We ran r²SCAN on Nb₂Ca₂O₇ in P-1 and found that its elastic constant C11 is 151 GPa, its elastic constant C12 is 68.3 GPa, its elastic constant C13 is 62.7 GPa, its elastic constant C22 is 121 GPa, its elastic constant C23 is 44.8 GPa and its elastic constant C33 is 162 GPa. When La2Pd3CuSi4 in P-4m2 is calculated with r²SCAN, the average Bader volume of La is 20.7 Å3, the average Bader volume of Pd is 20.3 Å3, the average Bader volume of Cu is 14.8 Å3 and the average Bader volume of Si is 16.0 Å3. We ran r²SCAN on PdMg₂H₄ in C2/c and found that its E_hull is 28 meV atom⁻¹, its cohesive energy is 2.70 eV/atom and its density is 3.46 g/cm³. We ran r²SCAN+rVV10 shifted to the HSE06 gap on CdZnTe2 in Cm and found that its computed energy difference ΔE (absorption onset minus band gap) is 0.09 eV, its photon energy at which the direct absorption coefficient reaches 10 μm⁻¹ is 3.14 eV, its linear absorption coefficient (direct transitions, 589 nm) is 2.7 per μm and its ideal solar conversion efficiency of a 0.5 micron thick PV cell without phonon-assisted absorption is 23.1 %. When Sc₃Te₂S₂ in C2/m is calculated with r²SCAN, the elastic constant C11 is 115 GPa, the elastic constant C12 is 37.7 GPa, the elastic constant C13 is 36.8 GPa, the elastic constant C22 is 129 GPa, the elastic constant C23 is 17.8 GPa and the elastic constant C33 is 116 GPa. When Zn₄Cu₄Pd in I4/mmm is calculated with r²SCAN, the lightness (L*) is 87, the CIELAB a* is 8, the CIELAB b* is 22 and the chroma in the CIE L*a*b* colour space is 24. When ordered ZnGa₀.₅Al₄.₅ in P4/mmm is calculated with r²SCAN, the average Bader volume of Zn is 17.4 Å3, the average Bader volume of Ga is 20.1 Å3 and the average Bader volume of Al is 14.9 Å3. When BaAsH in P2₁/m is calculated with r²SCAN+rVV10, the Bader partial charge averaged over Ba sites is 1.39 e, the Bader partial charge averaged over As sites is -1.02 e and the Bader partial charge averaged over H sites is -0.37 e. We ran r²SCAN on Ir₃Y₄ in R-3m and found that its formation energy per atom is -0.86 eV/atom. When ScAsO₃ in C2/c is calculated with HSE06, the computed band gap Eg is 5.04 eV. When CrMgAs₂O₇ in P2₁/c is calculated with r²SCAN+U, the ΔE to next VB (same spin) is 0.01 eV. When La₄AsTe₂Se in P2/m is calculated with r²SCAN+rVV10, the shortest La–As distance is 3.01 angstrom, the shortest La–Se distance is 3.05 angstrom and the shortest La–Te distance is 3.25 angstrom. When Zr6AlSb2 in P-62m is calculated with r²SCAN, the volume per atom is 22.3 Å^3/atom. We ran r²SCAN on PuCrRbO₆ in P2₁ and found that its Pu spin moment magnitude (with SOC) is 2.25 μB. We ran r²SCAN on AlNi₄Ge₃ in Cm and found that its interband ε2 at 0.5 eV is 61, its interband ε2 at 0.75 eV is 28, its interband ε2 at 1 eV is 21, its interband ε2 at 1.25 eV is 21, its interband ε2 at 1.5 eV is 19 and its interband ε2 at 2 eV is 17. When AgBr₇ in P-1 is calculated with HSE06, the computed minimum vertical gap between the valence and conduction bands is 2.26 eV and the computed band gap including spin-orbit coupling is 2.05 eV. We ran r²SCAN+rVV10 on C₁₂H₁₄Cl₂N₂O₈ in P-1 and found that its electron effective mass is 2.10 m_0. When Sn₄Pd₆Y in P-6m2 is calculated with r²SCAN, the position of the reflectivity dip is 660 nm and the reflectance at the dip is 50 %. We ran r²SCAN on Zn₄IrSc in F-43m and found that its me* (DOS) is 4.6 m_0, its conduction band effective density of states Nc at 300 K is 2.5e+20 cm⁻³, its energy difference between the first and second conduction bands is 0.17 eV, its effective mass (holes) is 0.19 m_0, its mdh* is 0.63 m_0 and its Nv at 300 K is 1.3e+19 cm⁻³. When Cs2LiCrO4 in Cc is calculated with r²SCAN+U, the Curie temperature (Tc) is 6.9 K, the TMF is 11 K, the Curie-Weiss temperature θCW is 11 K, the magnon bandwidth is 9.1 meV, the spin wave stiffness D is 17 meV Å² and the exchange stiffness constant is 0.05 pJ/m. We ran r²SCAN+rVV10 on Bi₂In₅ in C2/m and found that its smallest indium–indium separation d_min is 3.07 angstrom and its shortest In–Bi distance is 3.11 angstrom. When Ir₂Ni₆Si in C2/m is calculated with r²SCAN, the magnetic moment per atom is 0.46 μB/atom. When Ni₄Y₈Ba₅O₂₁ in I4/m is calculated with r²SCAN+U, the EFG Vzz (Ni) is 5.55 ×10²¹ V/m², the EFG asymmetry parameter η at the Ni site is 0.02, the absolute value of the nuclear quadrupole coupling constant of nickel is 21.7 MHz and the highest Ni NQR frequency is 10.9 MHz. We ran r²SCAN on HfTeO₅ in C2/c and found that its bulk modulus B is 211 GPa.